compound; space group; case; theory; mean density of states in a window of roughly ±0.4 eV centred on EF [states/eV per atom]; spin polarisation in the vicinity of the Fermi level [%]; maximum site-projected spin moment [Bohr magnetons]
HfMn2Ni9; P4/mmm; -1.5% uniaxial strain along [100]; HSE06 hybrid DFT; 0.235; -21.26; 3.966